Simulation summary

DFT (r2SCAN) gives Ni1 Pd14 Zn1 (Amm2, no. 38) a net magnetization of 0.27 T and a degree of spin polarisation at the Fermi energy of -69 %.

DFT (r2SCAN) gives Hf4V3Mn5 (Amm2) a logarithmic volume derivative of the magnetic moment of 2.21 and a bulk modulus of 109 GPa.

hybrid DFT (HSE06) gives F6 Ir1 Na1 (R-3, no. 148) a theoretical smallest direct gap of 1.99 eV.

r²SCAN+rVV10 gives C3H7N2O4PS (P21/c, no. 14) a distance between the nearest hydrogen and oxygen atoms of 1.01 Å, a distance between the nearest hydrogen and nitrogen atoms of 1.02 Å, a distance between the nearest carbon and hydrogen atoms of 1.08 Å, a distance between the nearest carbon and nitrogen atoms of 1.32 Å, a distance between the nearest phosphorus and oxygen atoms of 1.51 Å and a distance between the nearest carbon and sulfur atoms of 1.73 Å.

DFT (r2SCAN) gives Rb3HoEr2O6 (C2/m) a formation energy from the elements of -3.0 eV per atom.

r²SCAN+U gives Ba3 Mn2 Nb1 O9 (C2/m, no. 12) a hull distance of 34 meV per atom and a crystallographic density Dx of 6.52 g/cm^3.

r²SCAN+U predicts that Cr1 O6 W1 Zn2 (P21/c, no. 14) has a net magnetization of 0.46 T.

DFT (r2SCAN) predicts that In2SnS4 (Cmcm) has an elastic shear modulus of 28.6 GPa, a modulus of elasticity of 74.8 GPa, a negative ratio of transverse to axial strain of 0.31, a crystallographic density Dx of 5.08 g/cm^3, a bulk modulus of 64.9 GPa and an elastic anisotropy index Aᵁ of 0.35. When In11Sn5.5S22 (alloy) is measured, the density is 4.98 g/cm³ (single crystal, experimental density).